Calculated properties

Task: estimate the DFT (LDA) result for orthorhombic As₄In₆NP [Pmm2] (superlattice, 1/1 stacking).
Answer: energy of formation -0.14 eV/atom

Q: What does PBE+D3(BJ) give for monoclinic SSeW [Cm]?
A: The energy of formation is -0.75 eV/atom.

Q: What does PET-OMat-S (machine-learned potential) give for hexagonal N₂NbTa [P6̄m2]?
A: The energy of formation is -1.18 eV/atom.

Q: What does DFT-PBEsol give for monoclinic CHf₂N₃Zr₂ [Cm] (superlattice, 4/4 stacking)?
A: The energy of formation is -1.77 eV/atom.

Task: estimate the PET-OMAD-S (machine-learned potential) result for orthorhombic Bi₂Nb₃P₂Ta [Pmm2].
Answer: energy of formation -0.28 eV/atom

Task: estimate the PET-OMat-S (machine-learned potential) result for half-Heusler CoMnSb [F4̄3m].
Answer: energy of formation -0.11 eV/atom

Task: estimate the PET-OMat-S (machine-learned potential) result for TiAlW4 [Cmmm] (1 + 1 superlattice).
Answer: energy of formation -0.02 eV/atom

Q: What does PET-OMat-S (machine-learned potential) give for rhombohedral NTaW [R3̄m] (superlattice, 4/4 stacking)?
A: The energy of formation is -0.44 eV/atom.

Q: What does TPSS give for hexagonal C₃HfSi₂ [P6₃mc]?
A: The energy of formation is -0.16 eV/atom.

Task: estimate the DFT (LDA) result for monoclinic GeNb₂Si₃Ta₂ [Pm] (remark: doubtful: it includes the strain energy of another functional's geometry).
Answer: energy of formation -0.34 eV/atom

Task: estimate the RPBE result for L10 NiPd (superlattice, 1/1 stacking).
Answer: energy of formation 0.03 eV/atom

Q: What does DFT (LDA) give for trigonal CdS₂Te₂Zn₃ [P3m1]?
A: The energy of formation is -0.49 eV/atom.

Q: What does SevenNet-l3i5 (machine-learned potential) give for orthorhombic CoFe₄NiPt₂ [Pmmm] (superlattice, 1/1 stacking)?
A: The energy of formation is -0.21 eV/atom.

Q: What does DFT-PBE give for trigonal Ge₂SiSn [P3m1] (remark: doubtful: it includes the strain energy of another functional's geometry)?
A: The energy of formation is 0.11 eV/atom.

Task: estimate the PET-OMat-S (machine-learned potential) result for a two-dimensional crystal of PtTe₂ (platinum ditelluride) (remark: doubtful: it includes the strain energy of another functional's geometry).
Answer: energy of formation -0.39 eV/atom

Q: What does DFT-PBE give for tetragonal GdGe₂LaSn₂ [I4̄m2] (superlattice, 1/1 stacking)?
A: The energy of formation is -0.53 eV/atom.

Task: estimate the PET-OMat-S+D3(BJ) (machine-learned potential) result for 3R-MoSSe [R3m].
Answer: energy of formation -0.84 eV/atom

Task: estimate the DFT-PBE result for ZrNbCN [P4mm] (4 + 4 superlattice).
Answer: energy of formation -1.05 eV/atom

Task: estimate the PBE+D3(BJ) result for trigonal CdHgSe₃Zn [P3m1] (remark: doubtful: it includes the strain energy of another functional's geometry).
Answer: energy of formation -0.44 eV/atom

Task: estimate the PET-MAD-S 1.6 (machine-learned potential) result for Cd4S2TeSe [Pm] (1 + 1 superlattice).
Answer: energy of formation -0.72 eV/atom

Task: estimate the DFT (LDA) result for trigonal BSi₂Ta₃Ti₃ [P31m] (superlattice, 2/2 stacking) (remark: doubtful: it includes the strain energy of another functional's geometry).
Answer: energy of formation -0.60 eV/atom

Task: estimate the PET-OMat-S (machine-learned potential) result for hexagonal N₂TaW [P6̄m2].
Answer: energy of formation -0.69 eV/atom

Task: estimate the PET-OMat-S (machine-learned potential) result for monoclinic SScSeTl [P2₁/m] (superlattice, 2/2 stacking).
Answer: energy of formation -1.32 eV/atom

Task: estimate the DFT (LDA) result for monoclinic CdPb₃Se₂Te₂ [Cm] (superlattice, 1/1 stacking).
Answer: energy of formation -0.40 eV/atom